Computed values

Within HSE06, KMnCl3 (100) [#127] (10.3 Å film) (remark: not the ground state) is found to have an electron affinity χ of 2.69 eV.
Within MS1, the (11-20) surface of CaZrO3 [R3c] (11.3 Å film) is found to have an electron affinity χ of 1.71 eV.
Within HSE06, CoCrO4 (110) [#63] (8.9 Å film) is found to have an electron affinity χ of 4.02 eV.
Sr2Zr2Sb2OF2 (100) [#139] (4.3 Å film) was studied in HSE06, where its electron affinity χ equals 2.92 eV.